- La₂Ir₂RhHg (space group #12): OFR2 (remark: doubtful: it includes the strain energy of another functional's geometry) ΔH_mix relative to La₂Rh₃Hg (R3̄m) and La₂Ir₃Hg (R3̄m) -3.503 meV/atom